Calculated properties

formula & symmetry & system & method & result \\
\hline
orthorhombic Nb$_2$TaSrO$_6$ & Amm2 & ε_[001] = +1.6%, uniaxial & SevenNet-l3i5 (machine-learned potential) & V/N 13.3 Å³/atom \\
GeBiSbTe4 & - & two-dimensional structure & rev-vdW-DF2 & ΔH$_f$ -0.10 eV per atom \\
trigonal ZnMg$_3$Se$_4$ & P3m1 & - & PBE & hole effective mass m$_h$* harmonically averaged over directions 0.444 mₑ \\
Co2NiCu2 & Imm2 & - & EAM (force field) & VRH shear modulus G 67.64 GPa; VRH Young's modulus 177.6 GPa \\